First-principles data

## La2Zn (space group I4/mcm, tetragonal)
TPSS results
DOS near EF (about ±0.4 eV): 1.182 states/eV per atom

## ZrNbF6 (space group Fm-3m), Ta substituting for Zr, 1 in 4
r2SCAN results
remark: doubtful
DOS near EF (about ±0.4 eV): 0.812 states/eV per atom

## SrHfSb2 (space group R-3m, rhombohedral), Se on the Sb site, 1 out of 14
r²SCAN+rVV10 results
DOS near EF (about ±0.4 eV): 0.226 states/eV per atom

## ordered Si0.5Ge0.375Sn0.125 (space group P3m1, trigonal), neutral Ge vacancy (next to 4 Si), 32-site supercell
LDA results
DOS near EF (about ±0.4 eV): 0.197 states/eV per atom

## Si3CGe2 (space group P3m1, trigonal), Bi on the Ge site (site 1 of 2), 1 out of 8
PBE results
DOS near EF (about ±0.4 eV): 0.181 states/eV per atom

## cubic Laves phase YIr2, neutral Y vacancy, 24-site supercell
PBE results
DOS near EF (about ±0.4 eV): 0.750 states/eV per atom

## Ga2Al2N3P (space group P3m1, trigonal)
PBE results
DOS near EF (about ±0.4 eV): 0.070 states/eV per atom

## ordered PtGe0.5Si0.5 (space group Pmma, orthorhombic)
PBEsol results
DOS near EF (about ±0.4 eV): 0.190 states/eV per atom